Calculated properties

With PBEsol on r²SCAN+rVV10 geometries, we obtain for an unsupported 4-cation-layer ZrO₂ (001) slab cleaved from the tetragonal P42/nmc phase (indexing cell: 3.6 × 3.6 × 5.2 Å, in-plane lattice: relaxed, reference area: as cut, surfaces: bare) (remark: not checked against measurements) an energy of the uncleaved crystal above the bulk monoclinic phase (space group P21/c) of 78.7 meV per cation.